{"compound": "Fe2CoNi", "space_group": "Pmmm", "method": "HISS", "net spin moment [μB/atom]": 2.20}
{"compound": "AgCuGa2TeSe3", "space_group": "P1", "method": "r2SCAN", "transverse sound velocity vt of the polycrystalline aggregate [km s⁻¹]": 2.034, "elastic Debye temperature θD [K]": 233.2}
{"compound": "AgIn5", "system": "(010) film, about 13 Å thick", "method": "r2SCAN", "work function [eV]": 4.23}
{"compound": "TiNi2Te3", "space_group": "P21/m", "method": "r2SCAN", "DOS within ~0.4 eV of EF [states/eV per atom]": 0.765}
{"compound": "chalcopyrite MgGeP2", "system": "silver-on-magnesium substitution, 10% Ag-doped", "method": "vdW-DF2", "remark": "doubtful: the moment doesn't fit the electron count, so bands are partly filled on this k-mesh", "total magnetization of the cell [μB]": 0.870, "largest local magnetic moment (spin contribution) [μB]": 0.108}
{"compound": "Pd2Te2SeS", "system": "B substituting for Se in a sheet, 1 in 4", "method": "HSE06+D3(BJ)", "remark": "doubtful", "work function [eV]": 6.34}
{"compound": "FeCo8Ni3", "space_group": "P-31m", "system": "(10-10) slab, film thickness 11.1 Å", "method": "HSE06", "net spin moment [μB/atom]": 1.76}
{"compound": "Ba5Co5O14", "space_group": "P-3m1", "system": "carbon-on-oxygen substitution (site 1 of 3), substituted fraction x = 1/14", "method": "r2SCAN", "total magnetization of the cell [μB]": 11, "largest local magnetic moment (spin contribution) [μB]": 2.913}
{"compound": "AgHg2InS4", "space_group": "Cm", "method": "r2SCAN", "cell length a [angstrom]": 15.21, "lattice constant b [angstrom]": 4.147, "unit-cell edge length c [angstrom]": 7.210, "calculated density [g/cc]": 6.155, "average nearest-neighbor distance [angstrom]": 2.494, "conventional-cell β [deg]": 116.9}
{"compound": "Ta5Nb2MoC8", "space_group": "C2/m", "system": "neutral carbon vacancy (next to 2 Nb and 4 Ta), 32-atom host supercell", "method": "HSE06", "DOS within ~0.4 eV of EF [states/eV per atom]": 0.280}
{"compound": "NiAs-type TiS", "system": "tantalum-on-titanium substitution, substituted fraction x = 1/18", "method": "rev-vdW-DF2", "remark": "doubtful: it includes the strain energy of another functional's geometry", "energy of substitution [eV]": 1.30}
{"compound": "Ag2AuVS4", "space_group": "I-42m", "system": "(100) surface, 13.8 Å film", "method": "HSE06", "IP [eV]": 6.25}